## Mg2AgAu (Fm-3m), Au-197 Mossbauer data
r²SCAN results
ΔE_Q(Au): 0.00 mm/s